Calculated properties

Crystal, System, Method, Remark, "Apparent barrier along the proposed path, referenced to the gas-phase reactant [eV]"
Zn(C2H5)2(ads) → Zn(C2H5)(ads) + C2H5(ads) on Co(0001), -, optB88-vdW//rev-vdW-DF2, "the same calculation in rev-vdW-DF2 missed its lab check; it probably has a faster way to split; no saddle, as the path falls straight to the products; a reactant or product has no intact minimum", -1.29
the reaction SiH3OC(CH3)(CHC(CH3)(O))* → SiH2OC(CH3)(CHC(CH3)(O))* + H* on Ru(10-15), -, RPBE//rev-vdW-DF2, "it probably has a faster way to split; no saddle, as the path falls straight to the products; a reactant or product has no intact minimum", -0.38
the reaction SiH2F2* → SiHF2* + H* on Rh(211), -, r2SCAN+rVV10//rev-vdW-DF2, "the same calculation in rev-vdW-DF2 missed its lab check; it probably has a faster way to split; no saddle, as the path falls straight to the products; the slab's lower magnetic state isn't used; a reactant or product has no intact minimum; further bonds break past the saddle", -2.88
Al(C2H5)3* → Al(C2H5)2* + C2H5* on the Al/Ni-terminated NiAl(110) surface with 12.8 preadsorbed Al atoms/nm², 0.94 nm² cell, r2SCAN+rVV10//rev-vdW-DF2, "the same calculation in rev-vdW-DF2 missed its lab check on clean surfaces' barriers; no saddle, as the path falls straight to the products", -1.38